Within DFT-r2SCAN, SrO₂ in Immm, #71 is found to have an electron effective mass for density of states calculations of 1.7 m₀, an effective density of states at the conduction band edge at 300 K of 5.4e+19 per cm³, an E_CB2 − E_CB1 of 4.01 eV, an effective mass of holes of 1.5 m₀, a hole density-of-states effective mass of 3.2 m₀ and an effective density of states in the valence band at 300 K of 1.4e+20 per cm³.
ZrHf₂Ba₃O₉ in P3̄m1, #164 was studied in DFT-r2SCAN, where its electron effective mass for density of states calculations equals 1.5 m₀, its effective density of states at the conduction band edge at 300 K equals 4.4e+19 per cm³, its E_CB2 − E_CB1 equals 0.00 eV, its effective mass of holes equals 2.1 m₀, its hole density-of-states effective mass equals 6.9 m₀ and its effective density of states in the valence band at 300 K equals 4.5e+20 per cm³.
Mg₂Ca₂GeSi in P4mm, #99 was studied in DFT-r2SCAN, where its electron effective mass for density of states calculations equals 0.64 m₀, its effective density of states at the conduction band edge at 300 K equals 1.3e+19 per cm³, its E_CB2 − E_CB1 equals 0.09 eV, its effective mass of holes equals 0.33 m₀, its hole density-of-states effective mass equals 1.9 m₀ and its effective density of states in the valence band at 300 K equals 6.8e+19 per cm³.
C₁₂OBr₁₀ in P1̄, #2 was studied in r2SCAN+rVV10, where its electron effective mass for density of states calculations equals 0.80 m₀, its effective density of states at the conduction band edge at 300 K equals 1.8e+19 per cm³, its E_CB2 − E_CB1 equals 0.25 eV, its effective mass of holes equals 5.6 m₀, its hole density-of-states effective mass equals 4.9 m₀ and its effective density of states in the valence band at 300 K equals 2.7e+20 per cm³.
Within r2SCAN+rVV10, Na2LiI3 in Immm is found to have an electron effective mass for density of states calculations of 0.29 m₀, an effective density of states at the conduction band edge at 300 K of 3.9e+18 per cm³, an E_CB2 − E_CB1 of 1.10 eV, an effective mass of holes of 1.5 m₀, a hole density-of-states effective mass of 3.8 m₀ and an effective density of states in the valence band at 300 K of 1.9e+20 per cm³.
Within r2SCAN+rVV10, NpPb₃Na₂Se₆ in C2/m, #12 is found to have an electron effective mass for density of states calculations of 9.1 m₀, an effective density of states at the conduction band edge at 300 K of 6.9e+20 per cm³, a separation between the lowest conduction band and the next one of the same spin of 0.00 eV, an effective mass of holes of 0.92 m₀, a hole density-of-states effective mass of 1.0 m₀ and an effective density of states in the valence band at 300 K of 2.5e+19 per cm³.
Within r2SCAN+rVV10, AgGaTe2 in I-42d is found to have an electron effective mass for density of states calculations of 0.086 m₀, an effective density of states at the conduction band edge at 300 K of 6.3e+17 per cm³, an E_CB2 − E_CB1 of 1.27 eV, an effective mass of holes of 0.39 m₀, a hole density-of-states effective mass of 0.43 m₀ and an effective density of states in the valence band at 300 K of 7e+18 per cm³.
Within r2SCAN+rVV10, C₉H₁₀F₆O₅ in P2₁, #4 is found to have an electron effective mass for density of states calculations of 17 m₀, an effective density of states at the conduction band edge at 300 K of 1.7e+21 per cm³, an E_CB2 − E_CB1 of 0.00 eV, an effective mass of holes of 12 m₀, a hole density-of-states effective mass of 8.3 m₀ and an effective density of states in the valence band at 300 K of 6e+20 per cm³.
Within r2SCAN+U, NpMnSrO₅ in P1̄, #2 is found to have an electron effective mass for density of states calculations of 2.6 m₀, an effective density of states at the conduction band edge at 300 K of 1e+20 per cm³, a separation between the lowest conduction band and the next one of the same spin of 0.06 eV, an opposite-spin CB edge relative to the overall CB minimum of 0.39 eV, an effective mass of holes of 3.3 m₀ and a hole density-of-states effective mass of 2.8 m₀.
CrHgIO₆ in P312, #149 was studied in DFT-r2SCAN, where its electron effective mass for density of states calculations equals 0.43 m₀, its effective density of states at the conduction band edge at 300 K equals 7e+18 per cm³, its separation between the lowest conduction band and the next one of the same spin equals 1.81 eV, its effective mass of holes equals 5.7 m₀, its hole density-of-states effective mass equals 5.0 m₀ and its effective density of states in the valence band at 300 K equals 2.8e+20 per cm³.
Within r2SCAN+rVV10, Cu(CO)(HSO₄) in P2₁/c, #14 is found to have an electron effective mass for density of states calculations of 4.1 m₀, an effective density of states at the conduction band edge at 300 K of 2.1e+20 per cm³, an E_CB2 − E_CB1 of 0.00 eV, an effective mass of holes of 6.9 m₀, a hole density-of-states effective mass of 9.6 m₀ and an effective density of states in the valence band at 300 K of 7.5e+20 per cm³.
MnN₂H₆Br₂ in C2/m, #12 was studied in r2SCAN+U+rVV10, where its electron effective mass for density of states calculations equals 0.36 m₀, its effective density of states at the conduction band edge at 300 K equals 5.4e+18 per cm³, its separation between the lowest conduction band and the next one of the same spin equals 0.33 eV, its effective mass of holes equals 3.9 m₀, its hole density-of-states effective mass equals 8.6 m₀ and its effective density of states in the valence band at 300 K equals 6.3e+20 per cm³.